Calculations on tetragonal Y2Ge2O7 (space group P4_32_12, #96) with SevenNet-0+D3(BJ) (machine-learned potential) yield an elastic stiffness constant C44 of 36.74 GPa, a Voigt-Reuss-Hill Poisson ratio ν_VRH of 0.330, a longitudinal sound velocity vl (polycrystalline) of 6.456 km/s, a S-wave velocity of the polycrystalline material of 3.255 km/s and an elastic Debye temperature θD of 458.9 K.
Calculations on hexagonal Ga3NiRh2Zr3 (space group P-62m, #189) with PET-OMat-S (machine-learned potential) yield an elastic stiffness constant C44 of 80.35 GPa, a Voigt-Reuss-Hill Poisson ratio ν_VRH of 0.325, a longitudinal sound velocity vl (polycrystalline) of 5.110 km/s, a S-wave velocity of the polycrystalline material of 2.605 km/s and an elastic Debye temperature θD of 339.6 K.
With GFN1-xTB (tight binding), we obtain for BeCu2Cl4 (space group I-42m) an elastic stiffness constant C44 of 14.25 GPa, a Voigt-Reuss-Hill Poisson ratio ν_VRH of 0.366, a longitudinal sound velocity vl (polycrystalline) of 3.931 km/s, a S-wave velocity of the polycrystalline material of 1.808 km/s and an elastic Debye temperature θD of 218.3 K.
Calculations on rhombohedral Au6BaGe (space group R-3m, #166) with MACE-MPA-0 (machine-learned potential) yield an elastic stiffness constant C44 of 4.28 GPa and a Voigt-Reuss-Hill Poisson ratio ν_VRH of 0.426.
Calculations on tetragonal Pd2Sc2Ca (space group P4/mbm, #127) with DFT (PBEsol) yield an elastic stiffness constant C44 of 23.66 GPa, a Voigt-Reuss-Hill Poisson ratio ν_VRH of 0.385, a longitudinal sound velocity vl (polycrystalline) of 4.323 km/s, a S-wave velocity of the polycrystalline material of 1.870 km/s and an elastic Debye temperature θD of 229.8 K.
With MACE-MPA-0 (machine-learned potential), we obtain for Ta2WMo3N4 (space group P4mm) an elastic stiffness constant C44 of 56.17 GPa, a Voigt-Reuss-Hill Poisson ratio ν_VRH of 0.367, a longitudinal sound velocity vl (polycrystalline) of 5.852 km/s, a S-wave velocity of the polycrystalline material of 2.682 km/s and an elastic Debye temperature θD of 396.4 K.
With PET-OMAD-S (machine-learned potential), we obtain for tetragonal Al4CuMo (space group P4/mmm, #123) an elastic stiffness constant C44 of 61.65 GPa and a Voigt-Reuss-Hill Poisson ratio ν_VRH of 0.396.
With DFT (PBEsol), we obtain for tetragonal ordered ZrSiTe0.5S0.5 (space group P4mm, #99) an elastic stiffness constant C44 of 64.13 GPa, a Voigt-Reuss-Hill Poisson ratio ν_VRH of 0.201, a longitudinal sound velocity vl (polycrystalline) of 5.721 km/s, a S-wave velocity of the polycrystalline material of 3.499 km/s and an elastic Debye temperature θD of 431.4 K.